First-principles data

- C7H8N2O3S in P-1, No. 2: r2SCAN+rVV10 number of electrons in occupied 2p states per N atom 3.9, centroid of the occupied N 2p PDOS (E_VBM = 0) -4.83 eV, number of electrons in occupied 3p states per S atom 3.8, centroid of the occupied S 3p PDOS (E_VBM = 0) -3.11 eV
- Ce3 Cs4 La1 S8 in R-3m, No. 166: r2SCAN+rVV10 number of electrons in occupied 4f states per Ce atom 1.2, centroid of the occupied Ce 4f PDOS (E_VBM = 0) -0.30 eV, number of electrons in occupied 3p states per S atom 4.9, centroid of the occupied S 3p PDOS (E_VBM = 0) -2.95 eV
- Pb2SiO4 in C2/c: DFT (r2SCAN) number of electrons in occupied 2p states per O atom 5.1, centroid of the occupied O 2p PDOS (E_VBM = 0) -3.02 eV
- La6 Sc1 Te8 in R-3, No. 148: r2SCAN+rVV10 number of electrons in occupied 5d states per La atom 2.1, number of electrons in occupied 4f states per La atom 0.2, centroid of the occupied La 4f PDOS (E_F = 0) -2.36 eV, number of electrons in occupied 3d states per Sc atom 1.9, centroid of the occupied Sc 3d PDOS (E_F = 0) -2.46 eV, number of electrons in occupied 5s states per Te atom 1.6
- K2Na2Nd4Nb2O13 in C2/c: DFT (r2SCAN) number of electrons in occupied 3p states per K atom 6.0, centroid of the occupied K 3p PDOS (E_VBM = 0) -12.44 eV, number of electrons in occupied 5d states per Nd atom 1.2, centroid of the occupied Nd 5d PDOS (E_VBM = 0) -2.04 eV, number of electrons in occupied 4d states per Nb atom 2.6, centroid of the occupied Nb 4d PDOS (E_VBM = 0) -3.33 eV
- LaY3Pd4 in Pm: DFT (r2SCAN) number of electrons in occupied 4d states per Pd atom 9.3, centroid of the occupied Pd 4d PDOS (E_F = 0) -3.41 eV
- vanadium oxydifluoride in Cc, No. 9: r2SCAN+U number of electrons in occupied 3d states per V atom 2.9, centroid of the occupied V 3d PDOS (E_VBM = 0) -3.28 eV, number of electrons in occupied 2p states per O atom 4.6, centroid of the occupied O 2p PDOS (E_VBM = 0) -3.23 eV, number of electrons in occupied 2p states per F atom 5.6, centroid of the occupied F 2p PDOS (E_VBM = 0) -4.66 eV
- Au3 Ba2 Ga4 Sb1 in P-4m2, No. 115: DFT (r2SCAN) number of electrons in occupied 4p states per Ga atom 2.4, centroid of the occupied Ga 4p PDOS (E_F = 0) -3.01 eV, number of electrons in occupied 5s states per Sb atom 1.6, centroid of the occupied Sb 5s PDOS (E_F = 0) -9.51 eV, number of electrons in occupied 5p states per Sb atom 3.5, centroid of the occupied Sb 5p PDOS (E_F = 0) -3.65 eV
- tribarium silicate in I4/mcm, No. 140: DFT (r2SCAN) number of electrons in occupied 5p states per Ba atom 5.9, centroid of the occupied Ba 5p PDOS (E_VBM = 0) -11.37 eV, number of electrons in occupied 3p states per Si atom 0.9, centroid of the occupied Si 3p PDOS (E_VBM = 0) -4.29 eV, number of electrons in occupied 2p states per O atom 5.3, centroid of the occupied O 2p PDOS (E_VBM = 0) -2.41 eV
- Ba2 O6 Pu1 Sc1 in Fm-3m, No. 225: r2SCAN+U number of electrons in occupied 5p states per Ba atom 5.9, centroid of the occupied Ba 5p PDOS (E_VBM = 0) -11.28 eV, number of electrons in occupied 3d states per Sc atom 1.2, centroid of the occupied Sc 3d PDOS (E_VBM = 0) -2.76 eV, number of electrons in occupied 6d states per Pu atom 1.7, centroid of the occupied Pu 6d PDOS (E_VBM = 0) -3.16 eV
- Co1 Hf1 Mn1 Nb1 in F-43m, No. 216: DFT (r2SCAN) number of electrons in occupied 5d states per Hf atom 3.2, centroid of the occupied Hf 5d PDOS (E_F = 0) -2.41 eV, number of electrons in occupied 4d states per Nb atom 4.3, centroid of the occupied Nb 4d PDOS (E_F = 0) -2.44 eV, number of electrons in occupied 3d states per Mn atom 6.0, centroid of the occupied Mn 3d PDOS (E_F = 0) -1.44 eV
- F12 Rb5 Ti2 in P1, No. 1: r2SCAN+U number of electrons in occupied 4p states per Rb atom 6.0, centroid of the occupied Rb 4p PDOS (E_VBM = 0) -11.60 eV, number of electrons in occupied 3d states per Ti atom 1.8, centroid of the occupied Ti 3d PDOS (E_VBM = 0) -5.73 eV, number of electrons in occupied 2p states per F atom 5.7, centroid of the occupied F 2p PDOS (E_VBM = 0) -5.87 eV
- La2 O14 S1 Te4 in P-1, No. 2: DFT (r2SCAN) number of electrons in occupied 5p states per Te atom 1.9, centroid of the occupied Te 5p PDOS (E_VBM = 0) -3.97 eV, number of electrons in occupied 3p states per S atom 1.2, centroid of the occupied S 3p PDOS (E_VBM = 0) -6.01 eV, number of electrons in occupied 2p states per O atom 4.9, centroid of the occupied O 2p PDOS (E_VBM = 0) -2.41 eV
- Ni3TeO6 in R3: r2SCAN+U number of electrons in occupied 2p states per O atom 5.1, centroid of the occupied O 2p PDOS (E_VBM = 0) -3.24 eV
- Ca2 In1 O1 Sr1 in P4/mmm, No. 123: r2SCAN+rVV10 number of electrons in occupied 5s states per In atom 1.6, centroid of the occupied In 5s PDOS (E_F = 0) -5.10 eV, number of electrons in occupied 5p states per In atom 3.6, centroid of the occupied In 5p PDOS (E_F = 0) -0.87 eV, number of electrons in occupied 2p states per O atom 5.4, centroid of the occupied O 2p PDOS (E_F = 0) -4.33 eV
- Ni1 Pd1 Si2 in P21/m, No. 11: DFT (r2SCAN) number of electrons in occupied 3d states per Ni atom 8.9, centroid of the occupied Ni 3d PDOS (E_F = 0) -2.97 eV, number of electrons in occupied 4d states per Pd atom 9.2, centroid of the occupied Pd 4d PDOS (E_F = 0) -4.66 eV, number of electrons in occupied 3p states per Si atom 2.8, centroid of the occupied Si 3p PDOS (E_F = 0) -4.51 eV
- Au2 Cu2 Ti1 in C2/m, No. 12: DFT (r2SCAN) number of electrons in occupied 3d states per Ti atom 3.0, centroid of the occupied Ti 3d PDOS (E_F = 0) -2.56 eV, number of electrons in occupied 3d states per Cu atom 9.7, centroid of the occupied Cu 3d PDOS (E_F = 0) -3.35 eV, number of electrons in occupied 5d states per Au atom 9.6, centroid of the occupied Au 5d PDOS (E_F = 0) -5.69 eV
- calcium telluride in P63/mmc, No. 194: r2SCAN+rVV10 number of electrons in occupied 5s states per Te atom 1.8, centroid of the occupied Te 5s PDOS (E_VBM = 0) -10.18 eV, number of electrons in occupied 5p states per Te atom 5.4, centroid of the occupied Te 5p PDOS (E_VBM = 0) -1.75 eV
- Hf4InC2Bi in P-6m2: DFT (r2SCAN) number of electrons in occupied 5d states per Hf atom 3.0, number of electrons in occupied 5s states per In atom 1.2, centroid of the occupied In 5s PDOS (E_F = 0) -5.54 eV, number of electrons in occupied 5p states per In atom 2.2, centroid of the occupied In 5p PDOS (E_F = 0) -2.62 eV, number of electrons in occupied 2p states per C atom 3.3
- Cr1 Ge3 V12 in Pmmm, No. 47: DFT (r2SCAN) number of electrons in occupied 4p states per Ge atom 3.3, centroid of the occupied Ge 4p PDOS (E_F = 0) -3.70 eV
- GeAs2O7 in P-1: DFT (r2SCAN) number of electrons in occupied 4p states per As atom 1.2, centroid of the occupied As 4p PDOS (E_VBM = 0) -5.01 eV, number of electrons in occupied 2p states per O atom 4.9, centroid of the occupied O 2p PDOS (E_VBM = 0) -2.53 eV
- 1T-Sc2CCl2: r2SCAN+rVV10 number of electrons in occupied 3d states per Sc atom 1.7, number of electrons in occupied 2p states per C atom 3.6, centroid of the occupied C 2p PDOS (E_VBM = 0) -0.94 eV, number of electrons in occupied 3p states per Cl atom 5.4, centroid of the occupied Cl 3p PDOS (E_VBM = 0) -3.79 eV
- Ga6 La1 Sc1 in P4/mmm, No. 123: DFT (r2SCAN) number of electrons in occupied 4s states per Ga atom 1.2, centroid of the occupied Ga 4s PDOS (E_F = 0) -5.87 eV, number of electrons in occupied 4p states per Ga atom 1.9, centroid of the occupied Ga 4p PDOS (E_F = 0) -3.22 eV
- Ca1 Co1 Ga1 Zn2 in P4/mmm, No. 123: DFT (r2SCAN) number of electrons in occupied 3d states per Co atom 8.1, centroid of the occupied Co 3d PDOS (E_F = 0) -2.20 eV, number of electrons in occupied 3d states per Zn atom 10, centroid of the occupied Zn 3d PDOS (E_F = 0) -7.36 eV, number of electrons in occupied 4s states per Ga atom 1.5, centroid of the occupied Ga 4s PDOS (E_F = 0) -6.53 eV